| compound | symmetry | method | result |
|---|---|---|---|
| BaLaPt2As2 | P-3m1 | r2SCAN | avg. Bader charge (Ba) 1.34 e; avg. Bader charge (La) 1.73 e; avg. Bader charge (Pt) -0.93 e; avg. Bader charge (As) -0.61 e |
| LaAgAl3 | I4mm | r2SCAN | avg. Bader charge (La) 1.41 e; avg. Bader charge (Ag) -2.23 e; avg. Bader charge (Al) 0.27 e |
| Y2Re3Si5 | P4/mnc | r2SCAN | avg. Bader charge (Y) 1.69 e; avg. Bader charge (Re) -0.85 e; avg. Bader charge (Si) -0.16 e |
| Ca2Pt3Sn5 | Pnma | r2SCAN | avg. Bader charge (Ca) 1.39 e; avg. Bader charge (Pt) -1.46 e; avg. Bader charge (Sn) 0.32 e |
| Y2CoInC | P4/mmm | r2SCAN | avg. Bader charge (Y) 1.63 e; avg. Bader charge (Co) -0.06 e; avg. Bader charge (In) -1.49 e; avg. Bader charge (C) -1.73 e |
| NaBeAs | P6_3/mmc | r2SCAN | avg. Bader charge (Na) 0.84 e; avg. Bader charge (Be) 1.54 e; avg. Bader charge (As) -2.37 e |
| K3Fe5(PO4)6 | C2/c | r²SCAN+U | avg. Bader charge (K) 0.90 e; avg. Bader charge (Fe) 2.03 e; avg. Bader charge (P) 3.88 e; avg. Bader charge (O) -1.51 e |
| Ca2Pd5Au5 | Pmmm | r2SCAN | avg. Bader charge (Ca) 1.52 e; avg. Bader charge (Pd) -0.20 e; avg. Bader charge (Au) -0.41 e |